Calculated properties

| Formula | Space group | Functional | Calculated Eg^dir [eV] | Mass density [g/cc] |
|---|---|---|---|---|
| monoclinic In₁₅RhO₂₄ | C2 | HSE | 1.53 | 7.12 |